Si, complex of a substitutional selenium dopant and a substitutional germanium dopant, charge +1, spin 1/2, about C3v symmetry, nucleus: Si with 4 Si at 2.35 to 2.36 Å, 7.93 Å from the atom with the most spin, mean of 3 alike | DD-PBE0 on HSE06 geometries (remark: probably depends on the cell's size; the isotropic part lacks core polarization) | ²⁹Si Fermi contact term: -9.50 MHz | anisotropic part b of the silicon-29 hyperfine interaction (where A∥ = a + 2b): -0.53 MHz
3C-SiC in F-43m, no. 216, silicon-site platinum, 3C polytype, charge 0, spin 1, about Cs symmetry, nucleus: Si with 4 C at 1.84 to 1.88 Å, 3.13 Å from the atom with the most spin | HSE06 hybrid DFT (remark: the ground state is unsure; the isotropic part lacks core polarization) | ²⁹Si Fermi contact term: 3.98 MHz | anisotropic part b of the silicon-29 hyperfine interaction (where A∥ = a + 2b): 0.26 MHz